First-principles data

With DFT (r2SCAN), we obtain for Hf on Al's site next to Mg on Al's site in α-Al2O3 (space group R-3c) (in its lowest form at each charge) (remark: the supercell may bias an open shell's anisotropy; not checked against measurements) a formation energy shift per percent of tensile biaxial (001) strain, q = -1, at E_F = E_V of -600 meV/% and a strain derivative of the defect formation energy under uniaxial tension along [100], charge state -1, Fermi level at the VBM of -212 meV/%.
Calculations on Sc on Hf's site next to Ta on Hf's site in HfO2 (space group Pca21) (in its lowest form at each charge) with DFT (r2SCAN) (remark: the supercell may bias an open shell's anisotropy; not checked against measurements) yield a formation energy shift per percent of tensile biaxial (001) strain, q = +1, at E_F = E_V of 76 meV/% and a strain derivative of the defect formation energy under uniaxial tension along [100], charge state +1, Fermi level at the VBM of 25 meV/%.
Calculations on the C–Mg complex (CO–MgHf) in ZrHfO₄ (space group Pc) (atomically ordered alloy, global-minimum geometry for each charge state q) with DD-r²SCAN (remark: the supercell may bias an open shell's anisotropy; not checked against measurements) yield a formation energy shift per percent of tensile biaxial (001) strain, q = -1, at E_F = E_V of -1 meV/% and a strain derivative of the defect formation energy under uniaxial tension along [100], charge state -1, Fermi level at the VBM of 71 meV/%.
Calculations on the Nb–Y complex (NbZr–YZr) in monoclinic ZrO₂ (space group P2₁/c) (charge-state-specific ground-state geometry) with DD-r²SCAN (remark: the supercell may bias an open shell's anisotropy; not checked against measurements) yield a formation energy shift per percent of tensile biaxial (001) strain, q = +1, at E_F = E_V of -36 meV/% and a strain derivative of the defect formation energy under uniaxial tension along [100], charge state +1, Fermi level at the VBM of 4 meV/%.